DFT results

Formula & Case & Functional & Remark & ¹⁷O quadrupole coupling C_Q (eQV_zz/h) [MHz] \\
\hline
low-density amorphous InGaZnO₄ (5.53 g/cm³) & O atom (bonded to 3 In and 1 Zn at 2.12 to 2.22 Å), defect-free, melt-quenched sample 3 & LAK on r2SCAN geometries & such values missed their lab check; a learned potential made the glass & -1.86 \\